B3LYP gives wurtzite CdS (remark: the highest polar mode's) a TO(Γ) frequency of 217 cm⁻¹. Experimentally, it has a zone-centre TO phonon of 243 cm⁻¹ (wurtzite, E1, Raman spectroscopy).
vdW-DF-cx predicts that ceria (CeO₂) has a TO(Γ) frequency of 280 cm⁻¹. Experimentally, it has a zone-centre TO phonon of 275 cm⁻¹ (fluorite).
r2SCAN+rVV10 predicts that zircon-type LuVO₄ (I4₁/amd, #141) (remark: the highest polar mode's) has a TO(Γ) frequency of 835 cm⁻¹.
RPBE gives zircon-type YPO₄ (remark: the highest polar mode's) a TO(Γ) frequency of 991 cm⁻¹.
PBEsol predicts that scheelite-type BaMoO₄ (remark: the highest polar mode's) has a TO(Γ) frequency of 805 cm⁻¹.
r2SCAN gives MgFe2O4 (Imma) (remark: the highest polar mode's) a TO(Γ) frequency of 669 cm⁻¹.
SCAN gives c-Si a TO(Γ) frequency of 523 cm⁻¹ and a zone-centre longitudinal optic mode frequency of 523 cm⁻¹. In experiments on it, the zone-centre TO phonon is 517 cm⁻¹ (diamond, 300 K, TO and LO degenerate) and the zone-centre LO phonon is 520 cm⁻¹ (diamond, degenerate with TO, Raman).
BLYP gives zinc-blende CdTe (F-43m, #216) a TO(Γ) frequency of 118 cm⁻¹. In experiments on it, the zone-centre TO phonon is 4.3 THz, or 143 cm⁻¹.
revPBE+D3 gives BN (F-43m, #216) a TO(Γ) frequency of 1055 cm⁻¹. As measured, BN (F-43m) has a zone-centre TO phonon of 1065 cm⁻¹ (zincblende, 298 K, Raman microprobe).
BEEF-vdW predicts that cubic EuF₂ has a TO(Γ) frequency of 157 cm⁻¹. Experiment gives it a zone-centre TO phonon of 194 cm⁻¹ (fluorite, 298 K).
PBE0 predicts that chalcopyrite ZnGeP₂ (remark: the highest polar mode's) has a TO(Γ) frequency of 406 cm⁻¹.
revTPSS gives rock-salt TiN (Fm-3m, #225) a TO(Γ) frequency of 545 cm⁻¹.